DFT results

[DFT-r2SCAN] ruthenium monosilicide (space group No. 221), in tension along [210], other stresses relaxed: energy relative to the unstrained structure at 1% tensile strain = 1.1 meV/atom, energy relative to the unstrained structure at 2.5% tensile strain = 6.8 meV/atom, energy relative to the unstrained structure at 5% tensile strain = 27.2 meV/atom
[DFT-PBEsol] cobalt (space group No. 225), in shear on (111) along [11-2], other stresses relaxed (remark: past the first instability in PBEsol): energy increase ΔE relative to the unsheared crystal at 10.5% shear strain = 24.0 meV/atom, energy increase ΔE relative to the unsheared crystal at 12.2% shear strain = 30.8 meV/atom, energy increase ΔE relative to the unsheared crystal at 14% shear strain = 37.9 meV/atom, energy increase ΔE relative to the unsheared crystal at 15.7% shear strain = 44.8 meV/atom, energy increase ΔE relative to the unsheared crystal at 17.5% shear strain = 52.4 meV/atom, energy increase ΔE relative to the unsheared crystal at 21% shear strain = 66.2 meV/atom
[DFT-r2SCAN] ruthenium metal (space group No. 194), periodically ordered alloy containing 1 Pb_Ru per 16 Ru lattice sites, neutral Ru15Pb cell of symmetry P-6m2, in tension along [0001], other stresses relaxed (remark: run without spin, though a magnetic state lies lower at the highest stress): energy relative to the unstrained structure at 1% tensile strain = 1.9 meV/atom, energy relative to the unstrained structure at 2.5% tensile strain = 11.6 meV/atom, energy relative to the unstrained structure at 5% tensile strain = 43.8 meV/atom, energy relative to the unstrained structure at 7.5% tensile strain = 91.8 meV/atom, energy relative to the unstrained structure at 8.8% tensile strain = 120.0 meV/atom, energy relative to the unstrained structure at 10% tensile strain = 149.5 meV/atom
[r2SCAN+rVV10] tungsten disulphide (space group No. 194), 2H polytype, in shear on (0001) along [2-1-10], other stresses relaxed: energy increase ΔE relative to the unsheared crystal at 8.8% shear strain = 4.8 meV/atom, energy increase ΔE relative to the unsheared crystal at 10.5% shear strain = 6.0 meV/atom
[DFT-r2SCAN] rhodium metal (space group No. 225), in uniaxial strain normal to (110), lateral lattice held (remark: run without spin, though a magnetic state lies lower at the highest stress; past the first instability in r2SCAN): energy relative to the unstrained structure at 12% tensile strain = 209.3 meV/atom, energy relative to the unstrained structure at 15% tensile strain = 293.9 meV/atom, energy relative to the unstrained structure at 18% tensile strain = 382.0 meV/atom, energy relative to the unstrained structure at 21% tensile strain = 471.3 meV/atom, energy relative to the unstrained structure at 24% tensile strain = 560.3 meV/atom, energy relative to the unstrained structure at 27% tensile strain = 649.3 meV/atom
[DFT-r2SCAN] germanium (space group No. 227), periodically ordered alloy containing 1 Ti_Ge per 16 Ge lattice sites, neutral Ge15Ti cell of symmetry F-43m, in shear on (111) along [11-2], other stresses relaxed: energy increase ΔE relative to the unsheared crystal at 21% shear strain = 90.7 meV/atom, energy increase ΔE relative to the unsheared crystal at 24.5% shear strain = 116.1 meV/atom, energy increase ΔE relative to the unsheared crystal at 26.2% shear strain = 128.8 meV/atom
[DFT-r2SCAN] InP (space group F-43m), ordered alloy with Bi on 1 of 8 P sites, neutral In8P7Bi cell of symmetry F-43m, in shear on (111) along [11-2], other stresses relaxed: energy increase ΔE relative to the unsheared crystal at 21% shear strain = 70.3 meV/atom, energy increase ΔE relative to the unsheared crystal at 22.8% shear strain = 80.5 meV/atom, energy increase ΔE relative to the unsheared crystal at 24.5% shear strain = 91.0 meV/atom, energy increase ΔE relative to the unsheared crystal at 26.2% shear strain = 101.6 meV/atom, energy increase ΔE relative to the unsheared crystal at 28% shear strain = 112.1 meV/atom, energy increase ΔE relative to the unsheared crystal at 31.5% shear strain = 132.5 meV/atom
[DFT-r2SCAN] TiAl3 (space group I4/mmm), D022 structure, in tension along [110], other stresses relaxed (remark: run without spin, though a magnetic state lies lower at the highest stress): energy relative to the unstrained structure at 15% tensile strain = 192.8 meV/atom, energy relative to the unstrained structure at 17.5% tensile strain = 241.7 meV/atom, energy relative to the unstrained structure at 20% tensile strain = 289.9 meV/atom
[DFT-r2SCAN] titanium mononitride (space group No. 225), periodically ordered alloy containing 1 Ir_Ti per 8 Ti lattice sites, neutral Ti7IrN8 cell of symmetry Fm-3m, in tension along [100], other stresses relaxed: energy relative to the unstrained structure at 12.5% tensile strain = 60.0 meV/atom, energy relative to the unstrained structure at 15% tensile strain = 86.3 meV/atom, energy relative to the unstrained structure at 17.5% tensile strain = 116.7 meV/atom, energy relative to the unstrained structure at 20% tensile strain = 149.9 meV/atom, energy relative to the unstrained structure at 22.5% tensile strain = 184.4 meV/atom, energy relative to the unstrained structure at 25% tensile strain = 219.0 meV/atom
[DFT-r2SCAN] nickel germanide (space group No. 62), MnP-type structure, axes b < a < c, in tension along [010], other stresses relaxed: energy relative to the unstrained structure at 11.2% tensile strain = 56.7 meV/atom, energy relative to the unstrained structure at 11.9% tensile strain = 62.7 meV/atom, energy relative to the unstrained structure at 12.2% tensile strain = 65.8 meV/atom, energy relative to the unstrained structure at 12.5% tensile strain = 53.2 meV/atom
[DFT-r2SCAN] silicon carbide (space group No. 216), in compression along [110], other stresses relaxed: stored elastic energy at 12% strain in compression = 290.8 meV/atom
[DFT-r2SCAN] iridium monosilicide (space group No. 62), MnP-type structure, axes b < a < c, in tension along [001], other stresses relaxed: energy relative to the unstrained structure at 15% tensile strain = 176.7 meV/atom, energy relative to the unstrained structure at 17.5% tensile strain = 228.7 meV/atom, energy relative to the unstrained structure at 18.8% tensile strain = 254.5 meV/atom, energy relative to the unstrained structure at 20% tensile strain = 277.7 meV/atom
[DFT-r2SCAN] zirconium (space group No. 194), in shear on (0001) along [1-100], other stresses relaxed: energy increase ΔE relative to the unsheared crystal at 1.4% shear strain = 0.5 meV/atom, energy increase ΔE relative to the unsheared crystal at 3.5% shear strain = 3.0 meV/atom, energy increase ΔE relative to the unsheared crystal at 7% shear strain = 11.6 meV/atom, energy increase ΔE relative to the unsheared crystal at 10.5% shear strain = 24.9 meV/atom, energy increase ΔE relative to the unsheared crystal at 14% shear strain = 41.7 meV/atom, energy increase ΔE relative to the unsheared crystal at 15.8% shear strain = 51.1 meV/atom
[DFT-r2SCAN] silicon (space group No. 227), periodically ordered alloy containing 1 N_Si per 16 Si lattice sites, neutral Si15N cell of symmetry R3m, in tension along [111], other stresses relaxed (remark: run without spin, though a magnetic state lies lower at the highest stress; the cell distorts with no load, and only one orientation of that was followed): energy relative to the unstrained structure at 15% tensile strain = 172.7 meV/atom, energy relative to the unstrained structure at 17.5% tensile strain = 223.3 meV/atom, energy relative to the unstrained structure at 20% tensile strain = 273.5 meV/atom
[DFT-r2SCAN] tungsten carbide (space group No. 187), WC-type structure, in tension along [0001], other stresses relaxed (remark: past the first instability in r2SCAN): energy relative to the unstrained structure at 30% tensile strain = 1494.6 meV/atom, energy relative to the unstrained structure at 32.5% tensile strain = 1658.9 meV/atom, energy relative to the unstrained structure at 35% tensile strain = 1818.0 meV/atom
[DFT-r2SCAN] tungsten (space group No. 229), ordered alloy with vanadium at a site fraction x = 1/16 on the tungsten sublattice, neutral W15V cell of symmetry Pm-3m, in tension along [100], other stresses relaxed: energy relative to the unstrained structure at 1% tensile strain = 2.2 meV/atom, energy relative to the unstrained structure at 2.5% tensile strain = 13.3 meV/atom, energy relative to the unstrained structure at 5% tensile strain = 49.0 meV/atom, energy relative to the unstrained structure at 7.5% tensile strain = 101.5 meV/atom, energy relative to the unstrained structure at 10% tensile strain = 166.0 meV/atom, energy relative to the unstrained structure at 12.5% tensile strain = 236.4 meV/atom
[DFT-r2SCAN] NiSi2 (space group Fm-3m), fluorite-type structure, in shear on (001) along [110], other stresses relaxed (remark: past the first instability in r2SCAN): energy increase ΔE relative to the unsheared crystal at 31.5% shear strain = 270.9 meV/atom, energy increase ΔE relative to the unsheared crystal at 35% shear strain = 323.7 meV/atom, energy increase ΔE relative to the unsheared crystal at 38.5% shear strain = 378.7 meV/atom, energy increase ΔE relative to the unsheared crystal at 39.4% shear strain = 393.4 meV/atom
[DFT-r2SCAN] tin (space group No. 141), white-tin-type structure, in tension along [100], other stresses relaxed (remark: past the peak, where the crystal may have given way): energy relative to the unstrained structure at 5% tensile strain = 11.6 meV/atom
[DFT-r2SCAN] CuPd (space group No. 221), in shear on (110) along [1-11], other stresses relaxed (remark: past the first instability in r2SCAN): energy increase ΔE relative to the unsheared crystal at 7% shear strain = 4.6 meV/atom, energy increase ΔE relative to the unsheared crystal at 7.9% shear strain = 5.6 meV/atom, energy increase ΔE relative to the unsheared crystal at 8.8% shear strain = 6.6 meV/atom, energy increase ΔE relative to the unsheared crystal at 10.5% shear strain = 8.5 meV/atom, energy increase ΔE relative to the unsheared crystal at 11.4% shear strain = 9.5 meV/atom, energy increase ΔE relative to the unsheared crystal at 11.8% shear strain = 9.9 meV/atom
[DFT-r2SCAN] Ti2AlN (space group No. 194), MAX-phase structure, in shear on (0001) along [2-1-10], other stresses relaxed: energy increase ΔE relative to the unsheared crystal at 1.4% shear strain = 1.1 meV/atom, energy increase ΔE relative to the unsheared crystal at 3.5% shear strain = 6.9 meV/atom, energy increase ΔE relative to the unsheared crystal at 7% shear strain = 26.8 meV/atom, energy increase ΔE relative to the unsheared crystal at 10.5% shear strain = 57.8 meV/atom, energy increase ΔE relative to the unsheared crystal at 12.2% shear strain = 76.4 meV/atom, energy increase ΔE relative to the unsheared crystal at 14% shear strain = 96.3 meV/atom
[DFT-r2SCAN] BaSnO3 (space group Pm-3m), cubic perovskite structure, in tension along [111], other stresses relaxed: energy relative to the unstrained structure at 1% tensile strain = 1.1 meV/atom, energy relative to the unstrained structure at 2.5% tensile strain = 6.7 meV/atom, energy relative to the unstrained structure at 5% tensile strain = 26.0 meV/atom, energy relative to the unstrained structure at 7.5% tensile strain = 56.2 meV/atom, energy relative to the unstrained structure at 10% tensile strain = 96.2 meV/atom
[DFT-r2SCAN] cobalt aluminide (space group No. 221), in compression along [100], other stresses relaxed (remark: run without spin, though a magnetic state lies lower at the highest stress): stored elastic energy at 0.8% strain in compression = 0.7 meV/atom, stored elastic energy at 2% strain in compression = 4.4 meV/atom, stored elastic energy at 4% strain in compression = 18.8 meV/atom, stored elastic energy at 6% strain in compression = 44.7 meV/atom
[DFT-r2SCAN] germanium(IV) nitride (space group No. 176), β-Si3N4-type structure, in shear on (01-10) along [0001], other stresses relaxed: energy increase ΔE relative to the unsheared crystal at 21% shear strain = 113.5 meV/atom, energy increase ΔE relative to the unsheared crystal at 22.8% shear strain = 131.3 meV/atom
[DFT-PBEsol] equiatomic iron-cobalt (space group No. 221), in tension along [110], other stresses relaxed: energy relative to the unstrained structure at 1% tensile strain = 1.0 meV/atom, energy relative to the unstrained structure at 2.5% tensile strain = 5.9 meV/atom, energy relative to the unstrained structure at 5% tensile strain = 23.0 meV/atom, energy relative to the unstrained structure at 7.5% tensile strain = 49.9 meV/atom, energy relative to the unstrained structure at 10% tensile strain = 85.7 meV/atom, energy relative to the unstrained structure at 12.5% tensile strain = 129.2 meV/atom